First-principles data

When the ligand transfer F* + Hacac → acac* + HF, which hands acac to a top Hf atom (originally bonded to 5 F and 1 O) on a-HfO2 with 6.7 F/nm² (lateral cell area of 1.19 nm²) is calculated with RPBE//r2SCAN+rVV10 (remark: r2SCAN+rVV10 missed its lab check on barriers; a higher saddle may lie on the way; one patch of a glass that a learned potential made; the barrier may be largely the molecule's release from another site; the product has a lower form; the saddle may be that of another motion; the surface is metastable, as it has a lower form), the overall energy barrier, desorption included (largest energy rise from any state to any later state) is 0.89 eV.

We ran r2SCAN+rVV10 on a surface O atom (bonded to H and 2 Al, and to Zr of the adsorbate; donating 2 H bonds to O; 0.1 Å above the adsorbate-free surface's top heavy atom; one of 2 alike) beside the adsorbed product of the step O-H* + ZrCp(NMe2)3 → O-Zr(C5H5)(NMe2)2* + HNMe2 on (0001)-oriented α-Al2O3 with its surface hydroxylated to 15.3 bridging OH per nm² (areal coverage of 0.73 per square nanometer) (remark: the product may have lower forms) and found that its oxygen–hydrogen bond length is 0.98 Å, its O-Al bond length (min) is 1.85 Å, its d_max(O–Al) is 2.06 Å, its substrate–adsorbate bond distance d(O–Zr) is 2.38 Å and its H-to-acceptor separation in the shortest hydrogen bond donated to oxygen is 2.00 Å.

We ran r²SCAN on N on O's site in amorphous Ga-Zn oxide (Ga:Zn = 5:1) (charge -1, as a nitride ion, with N bonded to Ga at 1.80 Å, Ga at 1.81 Å, Ga at 1.87 Å) (remark: a learned potential made the glass) and found that its harmonic frequency of the defect's highest localized mode with the host clamped is 944 1/cm and its Bader charge q_Bader of that N is -1.64 e.

We ran HSE06 on r2SCAN geometries on an O atom (bonded to 1 Ga and 2 Zn; 2.72 Å from the defect) at an O vacancy holding one H (charge -1; as H on metal; the missing O was bonded to 2 Ga and 1 Zn; nearest metals Ga at 2.0 Å, Ga at 2.2 Å, In at 2.6 Å, Zn at 2.6 Å and Ga at 3.3 Å) in low-density amorphous structure of InGaZnO4 at 5.24 grams per cubic centimetre (remark: such values missed their lab check; a learned potential made the glass; it may ionize in a larger cell; metals trap two of the electrons, and in HSE06 such forms are almost never as stable as charge +1) and found that its nuclear quadrupole coupling constant C_Q of ¹⁷O is 5.79 MHz.

When cyclo[C(CH3)CH2CH2CH2CH2]* + * → cyclo[C(CH3)CH2CH2CH2CH]* + H* over Rh(211) is calculated with rev-vdW-DF2 (remark: this method missed its lab check), the barrier height from the adsorbed reactant to the transition state is 0.02 eV.

When surface decomposition of MoOI3* to MoI3* + O* on the Si termination of tetragonal-phase MoSi2(112) is calculated with harmonic transition-state theory on optB88-vdW//rev-vdW-DF2 (remark: the same calculation in rev-vdW-DF2 missed its lab check on barriers; the saddle has no imaginary mode on a rigid slab; further bonds break past the saddle), the base-10 logarithm of the forward reaction rate constant in s⁻¹ at 200 °C is 11.5, the base-10 logarithm of the forward reaction rate constant in s⁻¹ at 300 °C is 11.6, the base-10 logarithm of the forward reaction rate constant in s⁻¹ at 400 °C is 11.7 and the log10 of the reverse rate coefficient in s⁻¹ per surface site at 300 °C, for unit coverages of the reacting species is 4.7.

When the reaction O-SiMe3* + H2O2 → O-SiMe2(OMe)* + H2O (oxidant's insertion; following O-H* + SiMe3(NMe2) → O-SiMe3* + HNMe2; the grafted Si is bonded to one O of the surface) on OH-terminated α-cristobalite SiO2(101), 4.9 single SiOH/nm² (1.63 nm² slab cell) is calculated with transition-state theory on rev-vdW-DF2//r2SCAN+rVV10 (remark: not checked against measurements), the log10 k (s⁻¹) for barrier crossing from the adsorbed state, 300 °C is 1.8 and the log10 k (s⁻¹) for barrier crossing from the adsorbed state, 400 °C is 3.2.

When the gas-phase dissociation RuCl2(OH)⁻ → RuCl2 + OH⁻ is calculated with ωB97M-V//ωB97X-D3(BJ) (remark: not checked against measurements), the D(0 K) is 3.80 eV.

When single Cd atom on freestanding pristine monolayer 1H-WSe2 is calculated with r2SCAN+rVV10 (remark: this method missed its lab check), the maximum binding energy over all sites, relative to the free atom (positive = bound) is 0.22 eV, the transition-state energy relative to the isolated atom, for passage through the sheet is 5.69 eV, the ΔE at the most stable site vs. bulk Cd is 1.10 eV and the energy change on moving one Cd atom from the bulk to the transition state for crossing the sheet is 7.01 eV.

When the surface step TiI2* + H* → TiI* + HI* on γ-TiAl(110) terminated by Al is calculated with RPBE//rev-vdW-DF2 (remark: this method puts whole depositions too far uphill; may include the slab's own magnetism), the reaction energy for separately adsorbed reactants and products is 2.15 eV.

When gaseous BMe3(OH2) (name: aquatrimethylboron) is calculated with B2GP-PLYP-D3(BJ)//ωB97X-D3(BJ) (remark: not checked against measurements; the ion is at best metastable), the VDE (anion optimizes to a loose complex of fragments) is 3.57 eV.

When a free-standing wurtzite (P6_3mc) GaN(0001) slab with 3 cation layers (2×2 supercell, 3 F⁻ adsorbed on the positive surface and as many H⁺ on the negative surface per 35 Å² cell) is calculated with LDA on r2SCAN+rVV10 geometries (remark: not checked against measurements; rough, as the bare film leaves this phase), the ΔE_rxn per pair of charges added to the faces (clean-slab reference, HF consumed, exothermic if negative) is -2.558 eV.

When the AlH(CH3)2Cl + RhCl2 → AlH(CH3)Cl + Rh(CH3)Cl2 reaction with all species adsorbed on Al/Rh-terminated RhAl(110) is calculated with harmonic transition-state theory on RPBE//rev-vdW-DF2 (remark: the barrier may be far too high, as the path may not begin at the reactant's lowest pose), the log10 of the reverse rate coefficient in s⁻¹ per surface site at 300 °C, for unit coverages of the reacting species is 0.2.

When substitutional Ta on the Si site (Ta_Si) in zincblende GeSi (ordered phase of the alloy, minimum-energy defect configuration at each q) is calculated with DD-r2SCAN (remark: not checked against measurements), the Ω_rel at q = 0 is 10.9 Å3, the minimum dE_f/dε over defect orientations for biaxial tensile strain in the (001) plane, charge state 0 is -91 meV/%, the upper bound over defect orientations of the formation energy change per unit tensile biaxial strain in the (001) plane, defect charge 0 is -48 meV/%, the dE_f/dε for uniaxial stress ∥ [110] (ε > 0 in tension, q = 0, min. over orientations) is -44 meV/% and the dE_f/dε for uniaxial stress ∥ [110] (ε > 0 in tension, q = 0, max. over orientations) is -23 meV/%.

We ran HSE06 on r2SCAN+rVV10 geometries on monoclinic HfO2, space group P21/c, doped with strontium (6.25% of cation sites) and containing 3.12% compensating oxygen vacancies (zero stress, one Hf30Sr2O62 special quasirandom structure (SQS)) (remark: not checked against measurements) and found that its energy relative to the polar orthorhombic Pca2_1 phase is -34.9 meV per formula unit.

When a vacuum-separated ZrO2 (-101) slab containing 6 cation layers and constructed from the monoclinic structure (space group P21/c) (without adsorbed species) is calculated with r2SCAN+rVV10 (remark: not checked against measurements), the effective coordination number (ECN) in cation layer 1 from the surface, top and bottom averaged is 4.8, the effective coordination number (ECN) in cation layer 2 from the surface, top and bottom averaged is 6.8 and the effective coordination number (ECN) in cation layer 3 from the surface, top and bottom averaged is 7.0.